First-principles data

| Formula | Symmetry | Case | Functional | Remark | E_surf [J/m²] | measured |
|---|---|---|---|---|---|---|
| tetragonal Zr5C2N3 (1 1 0) surface | I4/mmm | thickness t = 6.9 Å | r²SCAN+rVV10 | - | 1.9 | - |
| Mg2HfGa5 | I4/mmm | (100) surface, 4.0 Å film | PBEsol | - | 1.1 | - |
| trigonal Ca2MgO3 (11-20) surface | P-3m1 | thickness t = 6.5 Å | HSE06 | - | 1.5 | - |
| hexagonal Mg3ZnAl3 (10-10) surface | P63/m | thickness t = 13.7 Å | vdW-DF2 | doubtful: it includes the strain energy of another functional's geometry | 0.5 | - |
| tetragonal Nb4GaSb2 (1 0 1) surface | I4/mcm | thickness t = 11.2 Å | r2SCAN | - | 1.8 | - |
| trigonal Y3Ag2Al (10-10) surface | P-3m1 | thickness t = 17.5 Å | PBEsol | - | 1.2 | - |
| tetragonal MgSnBi2 (1 1 0) surface | I-42d | thickness t = 14.2 Å | PBEsol+D3(BJ) | doubtful: it includes the strain energy of another functional's geometry | 0.6 | - |
| orthorhombic Ru3GaAl2 (0 1 0) surface | Cmmm | thickness t = 6.3 Å | PBEsol | - | 2.5 | - |
| monoclinic Ni3Cu4 (1 0 0) surface | C2/m | thickness t = 10.8 Å | r2SCAN | - | 2.2 | - |
| tetragonal Cs3H2F (1 0 0) surface | I4/mmm | thickness t = 8.7 Å | PBEsol | - | 0.2 | - |
| monoclinic TiPd2Au4 (1 0 0) surface | C2/m | thickness t = 4.5 Å | r2SCAN | - | 1.4 | - |
| tetragonal platinum (1 1 0) surface | I4/mmm | thickness t = 11.9 Å | HSE06 | doubtful: it includes the strain energy of another functional's geometry | 1.5 | Pt (Fm-3m): mean surface energy 2.28 J/m² (polycrystal) |